Simulation summary

| compound | symmetry | method | pressure coefficient of the band gap dE_g/dP [meV/GPa] | computed volume deformation potential of the band gap aV [eV] | computed rate of change of the minimum vertical gap with the natural logarithm of volume [eV] | inverse volume compressibility [GPa] |
|---|---|---|---|---|---|---|
| C6H12O4S | P2_1 | r²SCAN+rVV10 | 12.2 | -0.25 | -0.57 | 20.2 |